Q: What does r2SCAN+U give for MgNiO2 (space group R-3m, no. 166)?
A: The electron effective mass mn* (density of states) is 8.4 m₀, the Nc at 300 K is 6.1e+20 per cm³, the energy offset of the next same-spin conduction band is 0.13 eV, the mh* is 2.8 m₀, the density-of-states mass md* for holes is 5.3 m₀ and the 300 K effective density of valence-band states NV is 3.1e+20 per cm³.

Task: estimate the r2SCAN+rVV10 result for Y6Te3SeS2 (space group C2/m, no. 12).
Answer: ΔEf -1.9 eV atom⁻¹

Task: estimate the DFT-r2SCAN result for Mg2Sn3O8 (space group P6_3mc, no. 186).
Answer: tin electric field gradient (Vzz) 10.6 ×10²¹ V/m² and asymmetry parameter η of the Sn EFG tensor 0.26

Task: estimate the DFT-r2SCAN result for RbCoNp2S4 (space group Cmcm, no. 63).
Answer: Fermi-level density of states g(EF) in the presence of SOC 0.21 per eV per atom

Task: estimate the r2SCAN+rVV10 result for CaLaCuSe3 (space group Cmcm).
Answer: calcium electric field gradient (Vzz) -1.72 ×10²¹ V/m², asymmetry parameter η of the Ca EFG tensor 0.27, Ca NQCC (absolute value) 1.70 MHz, highest nuclear quadrupole resonance frequency of calcium 0.361 MHz, lanthanum electric field gradient (Vzz) 3.55 ×10²¹ V/m² and asymmetry parameter η of the La EFG tensor 0.54

Task: estimate the DFT-r2SCAN result for NiRhIrPd (space group P4mm, no. 99).
Answer: abs(m_spin) on Ni (SOC) 0.65 Bohr magnetons, abs(m_spin) on Rh (SOC) 0.29 Bohr magnetons, abs(m_spin) on Ir (SOC) 0.14 Bohr magnetons and abs(m_spin) on Pd (SOC) 0.24 Bohr magnetons

Q: What does DFT-HSE06 give for BaBe2N2 (space group I4/mcm, no. 140)?
A: The theoretical bandgap energy is 2.3 eV.

Q: What does DFT-r2SCAN give for VMo2S4 (space group C2/m, no. 12)?
A: The occupation n_3d per V atom is 3.8, the mean energy of the filled vanadium 3d states measured from the valence band edge is -1.88 eV, the occupation n_4d per Mo atom is 5.1, the mean energy of the filled molybdenum 4d states measured from the valence band edge is -3.56 eV, the occupation n_3p per S atom is 4.5 and the mean energy of the filled sulfur 3p states measured from the valence band edge is -4.72 eV.